{"compound": "bare Cu(111)", "system": "O atom (bonded to C and Si, and to Cu of the surface; one of 2 alike) of intact adsorbed SiMe2(OMe)2, coverage 1.14 per nm²", "method": "r2SCAN on r2SCAN+rVV10 geometries", "remark": "the hole is probably overscreened in this small cell", "Bader charge of O (with the core hole, counting its charge) [e]": -0.82, "adsorbate's gain of Bader electrons with the core hole (which overstates the charge transfer)": 0.33}
{"compound": "C", "space_group": "Fd-3m", "system": "Mg on C's site next to Si on C's site, charge -1, spin 1/2, about Cs symmetry, nucleus: Si with 4 C at 1.83 to 1.94 Å and 1 Mg at 2.22 Å, part of the defect, 1.94 Å from the atom with the most spin", "method": "DFT-HSE06", "remark": "the isotropic part lacks core polarization", "isotropic ²⁹Si hyperfine coupling a [MHz]": -1.25, "axial ²⁹Si hyperfine coupling b (A∥ = a + 2b) [MHz]": -3.37}